{"compound": "adsorbate-free cubic-phase TaN(100) with structural distortion", "system": "surface Ta atom (bonded to 5 N, and to O of the adsorbate; 0.6 Å below the adsorbate-free surface's top heavy atom) beside intact adsorbed MeOH, θ = 0.65 nm⁻²", "method": "PBEsol ΔSCF on r2SCAN+rVV10 geometries", "remark": "its lab check passed, but had no case like this; the thin slab distorts; the surface is metastable, as it has a lower form; the slab is probably too thin, so it may be 0.4 eV off; its calibration, in a metal, may not carry over", "Ta 4f7/2 BE (vs. E_F, one-point calibration to experiment) [eV]": 23.77}
{"compound": "hydroxylated α-cristobalite SiO2(101) (single silanols, 4.9 OH/nm²)", "system": "Ta atom (bonded to 5 F, and to O of the surface) of intact adsorbed TaF5, θ = 0.61 nm⁻²", "method": "HSE06 ΔSCF on r2SCAN+rVV10 geometries", "remark": "its lab check passed, but had no case like this; its calibration, in a metal, may not carry over; less sure, as electrons probably drifted into a level that the hole pulls down; less sure for a transition metal in a compound", "Ta 4f7/2 binding energy (referenced to the vacuum level of the adsorbate-free surface, calibrated to one measured line) [eV]": 34.84}
{"compound": "pristine Ta(110)", "system": "surface Ta atom (bonded to H and 10 Ta; level with the adsorbate-free surface's top heavy atom; one of 2 alike) beside reacted MeOH (split into CH3O (on Ta) and H (on Ta)), θ = 0.81 nm⁻²", "method": "PBEsol ΔSCF on r2SCAN+rVV10 geometries", "remark": "other products may be lower", "Ta 4f7/2 BE (vs. E_F, one-point calibration to experiment) [eV]": 22.01, "XPS chemical shift of Ta 4f7/2 from the substrate component [eV]": 0.44}
{"compound": "pristine Mo(110)", "system": "Ta atom (bonded to 5 Cl, and to 2 Mo of the surface) of intact adsorbed TaCl5, θ = 0.89 nm⁻²", "method": "r2SCAN ΔSCF on r2SCAN+rVV10 geometries", "remark": "its lab check passed, but had no case like this; its calibration, in a metal, may not carry over; at best metastable, as a reacted form is lower; less sure for a transition metal in a compound", "Ta 4f7/2 BE (vs. E_F, one-point calibration to experiment) [eV]": 23.66}
{"compound": "clean C54-TiSi2(001)", "system": "Ta atom (in Cl4Ta; bonded to 4 Cl, and to 2 Si and 2 Ti of the surface) of reacted TaCl5 (split into Cl4Ta (on Si and Ti) and Cl (on Ti)), θ = 0.64 nm⁻²", "method": "RPBE ΔSCF on r2SCAN+rVV10 geometries", "remark": "its lab check passed, but had no case like this; the thin slab distorts; the surface is metastable, as it has a lower form; its calibration, in a metal, may not carry over; other products may be lower; less sure for a transition metal in a compound", "Ta 4f7/2 BE (vs. E_F, one-point calibration to experiment) [eV]": 23.41}
{"compound": "amorphous InGaZnO4 bearing 6.9 OH groups per square nanometer", "system": "Ta atom (in C10H31N5Ta; bonded to 5 N, and to O of the surface) of reacted Ta(NMe2)5 (turned into C10H31N5Ta (with H from the slab, on Ga and O)), θ = 0.86 nm⁻²", "method": "HSE06 ΔSCF on r2SCAN+rVV10 geometries", "remark": "its lab check passed, but had no case like this; one small patch, and a learned potential made the glass; the surface is metastable, as it has a lower form; its calibration, in a metal, may not carry over; other products may be lower; less sure for a transition metal in a compound", "Ta 4f7/2 binding energy (referenced to the vacuum level of the adsorbate-free surface, calibrated to one measured line) [eV]": 30.08}
{"compound": "bare CoSi2(111), ending in a Si-Co-Si trilayer", "system": "Ta atom (in C8H24N4Ta; bonded to 4 N, and to Co and Si of the surface) of reacted Ta(NMe2)5 (split into C8H24N4Ta (on Co and Si) and C2H6N (on Si)), coverage 0.91 per nm²", "method": "r2SCAN ΔSCF on r2SCAN+rVV10 geometries", "remark": "its lab check passed, but had no case like this; its calibration, in a metal, may not carry over; other products may be lower; less sure for a transition metal in a compound", "Ta 4f7/2 BE (vs. E_F, one-point calibration to experiment) [eV]": 24.23}
{"compound": "amorphous Al2O3 with 7.2 F per nm²", "system": "Ta atom (bonded to 5 Cl, and to O of the surface) of intact adsorbed TaCl5, coverage 0.90 per nm²", "method": "PBEsol ΔSCF on r2SCAN+rVV10 geometries", "remark": "its lab check passed, but had no case like this; one small patch, and a learned potential made the glass; the surface is metastable, as it has a lower form; its calibration, in a metal, may not carry over; a bond of the surface opens; less sure for a transition metal in a compound", "Ta 4f7/2 binding energy (referenced to the vacuum level of the adsorbate-free surface, calibrated to one measured line) [eV]": 32.65}